ordered CsMg0.5Zn0.5AgSe2 (No. 21) by vdW-DF-cx → volume 29 A^3/atom
VWS3Se (No. 156), +1.5% biaxial strain parallel to (0001) by MS2 → net magnetization 0.2 μB/atom
MoTaV2Ge2 (molybdenum tantalum vanadium germanide) (No. 99) by PET-OMAD-S (machine-learned potential) → volume 15 A^3/atom
AlInBSb3 (No. 31) by vdW-DF-cx (remark: doubtful: the gap is so narrow that the bands may be crossed or inverted) → calculated bandgap energy 0.1 eV
Nb3Rh (Fm-3m) by TPSS → electronic density of states near the Fermi level (within about 0.2 eV) 0.688 states/eV per atom
CuCrO2 (Cmcm), +3% uniaxial strain along [100], other dimensions held by PET-OMat-S (machine-learned potential) → maximum phonon frequency at Γ (simulation cell) 704.0 cm-1
Ta2Ga (I4/mmm) by HSE06 → electronic density of states near the Fermi level (within about 0.2 eV) 0.675 states/eV per atom, average Fermi velocity 3.680 10⁵ m/s
SrFeCoSi2 (strontium iron cobalt silicide) (No. 119), +2.25% biaxial strain parallel to (001) by HSE06 → calculated bandgap energy 0.0 eV
TiSTe (No. 12) by vdW-DF2 → electronic density of states near the Fermi level (within about 0.2 eV) 0.367 states/eV per atom
RhAsTe (No. 198) by PET-OMAD-S (machine-learned potential) (remark: without LO-TO splitting) → highest-frequency Γ mode without LO–TO splitting 237 cm-1
Al3Ir3ZrHf2Mg3 (No. 44) by r²SCAN → maximum phonon frequency at Γ (simulation cell) 370.4 cm-1, ΔE_mix vs. F-43m MgZrIrAl and F-43m MgHfIrAl -0.030 meV atom⁻¹
InAl2PAs2 (I-4m2), at 1 GPa by PBEsol (remark: without LO-TO splitting) → highest-frequency Γ mode without LO–TO splitting 402 cm-1
FeCo4Zn3 intermetallic (No. 123) by HSE12s → net magnetization 1.5 μB/atom
ZrAuAl intermetallic (No. 194), uniaxially strained by -3% along [11-20] by PBEsol → volume 18 A^3/atom
AgAlSe2 (silver aluminum selenide) (No. 166) by MACE-MPA-0 (machine-learned potential) (remark: without LO-TO splitting) → highest-frequency Γ mode without LO–TO splitting 300 cm-1
NbWSi2C4 (P3m1) by AM05 → electronic density of states near the Fermi level (within about 0.2 eV) 0.370 states/eV per atom
Sr2H3Br (No. 164) by BLYP → heat of formation -1.0 eV/atom
W2RuNi intermetallic (No. 25), uniaxially strained by -1% along [001] by HSE06 (remark: without LO-TO splitting) → highest-frequency Γ mode without LO–TO splitting 245 cm-1
CaLa2Hg3 intermetallic (No. 123) by r²SCAN → lowest ω_opt(Γ) (< 0 if imaginary) 41.65 cm-1
BaSnZnSb2 (Cmc21), at 1 GPa by r²SCAN → volume 31 A^3/atom
Sc3CoIn2 (P4/mmm), -2.4% biaxial strain in the (110) plane by BEEF-vdW → calculated bandgap energy 0.0 eV
VAsO5 (vanadyl arsenate) (No. 129) by r²SCAN → ⟨ε∞⟩ 4.047, isotropically averaged refractive index n(λ → ∞) 2.012, optical birefringence (extraordinary minus ordinary) -0.466
YPt2Pd intermetallic (No. 65) by PBEsol → volume 17 A^3/atom
WTe2 (R3m) by r²SCAN+rVV10 → lowest ω_opt(Γ) (< 0 if imaginary) 124.7 cm-1, directionally averaged lattice thermal conductivity κL at 300 K 18.57 W m⁻¹ K⁻¹, phonon thermal conductivity κph in the plane normal to c at 300 K 26.98 W m⁻¹ K⁻¹, κl,avg (300 K, no isotope scattering) 19.13 W m⁻¹ K⁻¹